LAK gives 1T-zirconium(IV) selenide (space group P-3m1) (remark: doubtful: it includes the strain energy of another functional's geometry) a total energy with respect to the P21/c structure of -136.4 meV/atom. rev-vdW-DF2 predicts that Se (space group R-3) has a total energy with respect to the P21/c structure of -21.10 meV/atom. LDA predicts that zirconium disulphide (space group I4₁/amd) (remark: doubtful: it includes the strain energy of another functional's geometry) has a total energy with respect to the P21/c structure of 104.8 meV/atom. MACE-MPA-0 (machine-learned potential) predicts that ilmenite-type magnesium metasilicate has a total energy with respect to the P21/c structure of 113.4 meV/atom. PBEsol gives ferroelectric orthorhombic zirconium(IV) oxide a total energy with respect to the P21/c structure of 18.48 meV/atom. r2SCAN gives SbNbO₄ (space group Pnna) a total energy with respect to the P21/c structure of -41.05 meV/atom. LDA+U gives FeTaO4 (space group Cmmm) (remark: not the ground state; doubtful: it includes the strain energy of another functional's geometry) a total energy with respect to the P21/c structure of -4.45 meV/atom. TPSS gives Sr₂CaWO₆ (space group Pmmn) (remark: doubtful: it includes the strain energy of another functional's geometry) a total energy with respect to the P21/c structure of 58.95 meV/atom. revPBE predicts that fluorite hafnium(IV) oxide (remark: doubtful: it includes the strain energy of another functional's geometry) has a total energy with respect to the P21/c structure of 89.75 meV/atom. PBE+D3 gives β-NaFeO2-type zinc germanium dinitride (remark: doubtful: it includes the strain energy of another functional's geometry) a total energy with respect to the P21/c structure of -95.38 meV/atom. SevenNet-0 (machine-learned potential) gives copper dichloride (space group P4/mmm) (remark: doubtful: it includes the strain energy of another functional's geometry) a total energy with respect to the P21/c structure of 108.5 meV/atom. PET-OMat-S (machine-learned potential) gives NaSb (space group P6₃/mmc) (NiAs-type starting geometry) a total energy with respect to the P21/c structure of 468.4 meV/atom. r2SCAN predicts that technetium(IV) oxide (space group I4₁/amd) (remark: doubtful: it includes the strain energy of another functional's geometry) has a total energy with respect to the P21/c structure of 326.6 meV/atom. PBE+D3(BJ) gives rubidium dihydrogen orthophosphate (space group P2₁/m) (remark: doubtful: it includes the strain energy of another functional's geometry) a total energy with respect to the P21/c structure of 6.76 meV/atom. LDA gives NbNO (space group C2/m) (remark: doubtful: it includes the strain energy of another functional's geometry) a total energy with respect to the P21/c structure of 118.6 meV/atom. LDA predicts that molybdite (molybdic anhydride) has a total energy with respect to the P21/c structure of 41.15 meV/atom. r2SCAN predicts that ReO3-type tungstia (remark: doubtful) has a total energy with respect to the P21/c structure of 44.88 meV/atom. MACE-MPA-0 (machine-learned potential) predicts that Pb₂SnTiO₆ (space group P4mm) has a total energy with respect to the P21/c structure of -6.08 meV/atom. SevenNet-l3i5 (machine-learned potential) predicts that HfZrO4 (space group Cmmm) has a total energy with respect to the P21/c structure of 0.20 meV/atom. revTPSS gives TiVO₄ (space group I-4m2) (remark: doubtful: it includes the strain energy of another functional's geometry) a total energy with respect to the P21/c structure of 21.14 meV/atom. SevenNet-0 (machine-learned potential) predicts that titanium(IV) oxide-II (space group Pbcn) has a total energy with respect to the P21/c structure of -44.87 meV/atom. PBE+U predicts that HfVO₄ (space group I-4m2) (remark: doubtful: it includes the strain energy of another functional's geometry) has a total energy with respect to the P21/c structure of 96.09 meV/atom. LAK gives HfSe2 (space group Pca21) (remark: doubtful: it includes the strain energy of another functional's geometry) a total energy with respect to the P21/c structure of 37.55 meV/atom.